Crystal  System  Functional  Remark  Result
amorphous SiO2 with 4.1 OH per nm²  reaction O-H* + BuCCH → O-(BuCCH·H)* (BuCCH = 1-hexyne), 1.45 nm² cell  HSE06-D3(BJ)//r²SCAN+rVV10  r2SCAN+rVV10 missed its lab check on barriers; one patch of a glass that a learned potential made; the slab has a lower form  energy barrier with respect to the adsorbed state 1.74 eV; TS energy relative to separated reactants 0.72 eV
clean Si(111)-2×2 with adatoms  reaction SiH3Cl(g) → SiH3* + Cl* (dissociative adsorption; SiH3 goes to the Si rest atom and Cl to the Si adatom) at an adatom and the nearest rest atom (bare Si and bare Si), lateral cell size 1.54 nm²  HSE06-D3(BJ)//r²SCAN+rVV10  r2SCAN+rVV10 missed its lab check on barriers  ΔE‡ relative to the adsorbed reactants 0.08 eV; E_TS relative to the separated reactants -0.40 eV; activation energy of the backward reaction 1.95 eV; effective activation barrier E_eff (maximum height of any state above any preceding state) 0.08 eV
H-passivated Si0.5Ge0.5(001)-2×1, except at the reaction site, pseudomorphic to Si with −2.0% in-plane strain  reaction Cl* + H* → HCl(g) (recombinative desorption) at the two atoms of one dimer (Si-Cl and Ge-H), lateral cell area of 2.36 nm²  RPBE//r²SCAN+rVV10  r2SCAN+rVV10 missed its lab check on barriers; no saddle was found; one random arrangement of the alloy  E_a 1.92 eV
hydroxylated m-HfO2(-111) (2.3 terminal OH nm⁻², 2.3 bridging OH nm⁻²)  reaction O-H* + O-HfI3* → (O)2HfI2* + HI (later ligand exchange; following O-H* + HfI4 → O-HfI3* + HI; the grafted Hf is bonded to two O and one OH of the surface), lateral cell area of 1.31 nm²  rev-vdW-DF2//r²SCAN+rVV10  r2SCAN+rVV10 missed its lab check on barriers  E_a 1.12 eV; E_b,rev referenced to the adsorbed products 0.18 eV; energetic span δE, max(E_j − E_i) with state j after state i, desorption included 1.66 eV